Within PBE, KSnO3 (P4mm, #99) is found to have an average volume per atom of 17.5 A^3/atom.